Calculated properties

* InAg2Sb [No. 11]: PET-OMat-S (machine-learned potential) arithmetic mean of the Voigt and Reuss shear moduli 14.87 GPa, VRH Young's modulus 41.17 GPa, polycrystalline Poisson's ratio ν (Hill average) 0.385, speed of sound (longitudinal, polycrystalline) 3.087 km/s, transverse elastic wave velocity in the polycrystal 1.337 km/s, θ_D from elastic constants 159.1 K
* Kr [No. 225], at a pressure of 4 GPa: rVV10 arithmetic mean of the Voigt and Reuss shear moduli 10.35 GPa, VRH Young's modulus 27.52 GPa, elastic stiffness coefficient c11 34.11 GPa, elastic stiffness coefficient c12 23.36 GPa, elastic stiffness coefficient c44 16.01 GPa
* Mn2Co3Si [No. 164]: MACE-MPA-0 (machine-learned potential) arithmetic mean of the Voigt and Reuss shear moduli 106.3 GPa, VRH Young's modulus 267.5 GPa, elastic stiffness coefficient c11 370.1 GPa, elastic stiffness coefficient c12 121.0 GPa, elastic stiffness coefficient c13 78.13 GPa, elastic stiffness coefficient c33 368.0 GPa
* BiOF [No. 166]: SevenNet-0 (machine-learned potential) arithmetic mean of the Voigt and Reuss shear moduli 26.00 GPa, VRH Young's modulus 67.37 GPa, elastic stiffness coefficient c11 121.2 GPa, elastic stiffness coefficient c12 48.08 GPa, elastic stiffness coefficient c13 32.32 GPa, elastic stiffness coefficient c33 61.22 GPa